DFT results

Compound & Symmetry & Case & Theory & Result & measured \\
\hline
Mg4Se3S & #187 & - & HSE & calculated band gap 3.45 eV & - \\
NaGeB3O7 & #33 & neutral V(Ge) defect & r²SCAN & change of the net moment by a vacancy 0.00 μB & - \\
dibismuth tetroxide & #33 & - & r²SCAN & net magnetic moment 0.00 μB per atom & - \\
K3(SH)2(SeH) & P-1 & - & r²SCAN & density 2.02 g/cm³; energy above competing phases 2 meV/atom; cohesive energy 2.88 eV/atom & - \\
BiAsTe3 & #11 & neutral V(Te) defect, tellurium-rich environment & r²SCAN+rVV10 & formation energy 1.18 eV & - \\
PKU-5 (Al4B6O15) & - & - & HSE & calculated band gap 7.38 eV & - \\
CsLa2Y2Te5 & #166 & - & r²SCAN+rVV10 & net magnetic moment 0.00 μB per atom & - \\
bismuth tungsten oxide & #19 & - & HSE & calculated band gap 3.71 eV & - \\
Nb3Ir & #123 & - & r²SCAN & density 11.50 g/cm³; energy above competing phases 187 meV/atom; cohesive energy 6.91 eV/atom; states at Fermi level 0.74 per eV per atom & Nb3Ir (Pm-3n): density = 11.52 g/cm³ \\
(01-12) Ti2TaC3 surface & #164 & slab: large & the study of adsorption in BEEF-vdW (on RPBE's structures) & spread of the adsorption energy of H over BEEF-vdW's ensemble 0.10 eV & - \\
(010) Ag2CdSnTe3S surface & #8 & - & r²SCAN & adsorption energy of whole H2 in r2SCAN -0.07 eV & - \\
Sr5Ca2Mg4O5N4 & R3m & - & r²SCAN & calculated band gap 2.32 eV & - \\